Calculated properties

The reaction WF6 → WF5* + F* at a full inhibitor layer of acetic acid (bound by AcOH → C2H3O2* + ½ H2; 7.4 per nm²) on bare W(110) (1.48 nm² cell, gas at 10 Pa) was studied in transition-state theory on rev-vdW-DF2//r2SCAN+rVV10 (remark: not checked against measurements; from a constrained structure, not a true saddle; the inhibitors move aside, over an unknown barrier; the top may be a constrained point on the way into the layer; with estimated vibrations), where its log10 kr (reverse reaction, kr in s⁻¹) at 400 °C equals -2.6.
Within transition-state theory on rev-vdW-DF2//r2SCAN+rVV10, the reaction 2 PC4H10O3* → PC4H10O2* + PC4H9O3* + HO* at a full inhibitor layer of butylphosphonic acid (bound by BuPO3H2 → PC4H10O3* + ½ H2; 5.6 per nm²) on bare TiN(100) (1.78 nm² cell) (remark: r2SCAN+rVV10 missed its lab check on layers' densities and losses; other bonds change too; the products may lie far above their lowest places; with estimated vibrations) is found to have a log10 kr (reverse reaction, kr in s⁻¹) at 250 °C of 12.1.
Within transition-state theory on rev-vdW-DF2//r2SCAN+rVV10, the reaction C4H11OSi* + H2 → SiMe3(OMe) + H* at a full inhibitor layer of methoxytrimethylsilane (bound by SiMe3(OMe) → SiC4H11O* + ½ H2; 2.5 per nm²) on clean Ru(0001) (supercell area 1.57 nm², p_gas = 10 Pa) (remark: r2SCAN+rVV10 missed its lab check on layers' densities and losses; a barrierless path may exist; a higher saddle may lie on the way; some of the layer's molecules broke further as it was packed) is found to have a log10 kr (reverse reaction, kr in s⁻¹) at 250 °C of 5.6 and a log10 of the reactive sticking coefficient at 250 °C of -4.0.
The reaction MoO2Cl2 → MoOCl2* + O* at a full inhibitor layer of hexanethiol (bound by HexSH → C6H13S* + ½ H2; 5.9 per nm²), less one molecule per cell, on clean Mo(110) (supercell area 1.54 nm², p_gas = 10 Pa) was studied in transition-state theory on r2SCAN+rVV10 (remark: not checked against measurements; from a constrained structure, not a true saddle; the inhibitors move aside, over an unknown barrier; the reference layer relaxed to a lower form; the top may be a constrained point on the way into the layer; with estimated vibrations), where its log10 kr (reverse reaction, kr in s⁻¹) at 400 °C equals -13.6 and its log10 of the reactive sticking coefficient at 400 °C equals -2.8.
Within transition-state theory on rev-vdW-DF2//r2SCAN+rVV10, the reaction Co(C5H5)* + H2 → CoH(C5H5)* + H* (with that H on an atom that held the fragment) on Cu2O(100) with 5.6 bridging OH per nm² (a model of copper's native oxide), carrying the product of O-H* + CoCp2 → O-Co(C5H5)* + CpH (supercell area 1.43 nm², p_gas = 10 Pa) (remark: not checked against measurements; a spin crossing wasn't calculated; the precursor's own reaction is doubtful) is found to have a log10 kr (reverse reaction, kr in s⁻¹) at 250 °C of 1.6.
Within transition-state theory on rev-vdW-DF2//r2SCAN+rVV10, the reaction MoCl5 → MoCl4* + Cl* on hydroxylated monoclinic HfO2(-111), with 2.3 terminal OH and 2.3 bridging OH per nm² (1.31 nm² cell, gas at 10 Pa) (remark: this method missed its lab check on sticking probabilities; a higher saddle may lie on the way; an unconfirmed saddle; from a constrained structure, not a true saddle; other bonds change too; the saddle covers only part of the step; the saddle may be that of another motion) is found to have a log10 kr (reverse reaction, kr in s⁻¹) at 250 °C of 6.4.
The reaction MoH2(C5H5)* + H2 → MoH3(C5H5)* + H* (with that H on an atom that held the fragment) on amorphous Si3N4 with 4.3 NH2 and 4.3 NH per nm², carrying the product of N-H* + MoCp2H2 → N-MoH2(C5H5)* + CpH (supercell area 1.16 nm², p_gas = 10 Pa) was studied in transition-state theory on optB88-vdW//r2SCAN+rVV10 (remark: not checked against measurements; its edge-sharing tetrahedra may be unusually reactive; one patch of a glass that a learned potential made; the slab has a lower form), where its log10 kr (reverse reaction, kr in s⁻¹) at 250 °C equals 8.0.
The reaction O-H* + Ru(tmm)(CO)3 → O-Ru(CO)3(tmm·H)* (Ru(tmm)(CO)3 = tricarbonyl(trimethylenemethane)ruthenium) at a full inhibitor layer of pyridine (bound by pyridine → C5H4N* + H*; 2.0 per nm²) on amorphous MoO3 with 4.1 OH per nm² (a model of molybdenum's native oxide) (1.46 nm² cell, gas at 10 Pa) was studied in transition-state theory on rev-vdW-DF2//r2SCAN+rVV10 (remark: not checked against measurements; a structure isn't fully relaxed; from a constrained structure, not a true saddle; its electronic state is in doubt; one patch of a glass that a learned potential made; with estimated vibrations), where its log10 kr (reverse reaction, kr in s⁻¹) at 250 °C equals 5.5.
Within transition-state theory on optB88-vdW//r2SCAN+rVV10, the reaction C6H6N* + H2 → aniline + H* at a full inhibitor layer of aniline (bound by aniline → C6H6N* + H*; 4.5 per nm²) on clean C54-TiSi2(001) surface (supercell area 1.57 nm², p_gas = 10 Pa) (remark: r2SCAN+rVV10 missed its lab check on layers' densities and losses; other bonds change too; the slab has a lower form) is found to have a log10 kr (reverse reaction, kr in s⁻¹) at 250 °C of 3.8, an Arrhenius activation energy for desorption of the gaseous product at 250 °C of 1.74 eV and a decadic logarithm of the rate constant for release of the gaseous product from the surface in s⁻¹ at 250 °C of 1.3.
The reaction Ru(tmm)(CO)3 → Ru(tmm)(CO)2* + CO (Ru(tmm)(CO)3 = tricarbonyl(trimethylenemethane)ruthenium) on clean a-Al2O3 surface (supercell area 1.11 nm², p_gas = 10 Pa) was studied in transition-state theory on HSE06-D3(BJ)//r2SCAN+rVV10 (remark: r2SCAN+rVV10 missed its lab check on sticking probabilities; one patch of a glass that a learned potential made), where its log10 kr (reverse reaction, kr in s⁻¹) at 250 °C equals 12.7 and its log10 of the reactive sticking coefficient at 250 °C equals -3.1.
The reaction [C4H9S]* + MoCl5 → Cl* + [C4H9S]MoCl4 at a full inhibitor layer of butanethiol (bound by BuSH → C4H9S* + ½ H2; 5.9 per nm²) on clean Cu(100) (supercell area 1.01 nm², p_gas = 10 Pa) was studied in transition-state theory on optB88-vdW//r2SCAN+rVV10 (remark: not checked against measurements; a lower path may exist; an inhibitor lifts off the surface, over an unknown barrier; each molecule is taken to wait as the bound ion; from a constrained structure, not a true saddle; includes a rearrangement of the surface; other bonds change too; the top may be a constrained point on the way into the layer; with estimated vibrations), where its log10 kr (reverse reaction, kr in s⁻¹) at 400 °C equals 3.1 and its log10 of the reactive sticking coefficient at 400 °C equals -11.7.
Within transition-state theory on optB88-vdW//r2SCAN+rVV10, the reaction MoCl5 → MoCl4* + Cl* on Co(0001)-(1×1)-H with H in fcc sites (supercell area 0.84 nm², p_gas = 10 Pa) (remark: r2SCAN+rVV10 missed its lab check on sticking probabilities; a product has no bond to the surface, and might desorb; another reaction may be faster; the saddle may be that of another motion) is found to have a log10 kr (reverse reaction, kr in s⁻¹) at 250 °C of 11.3.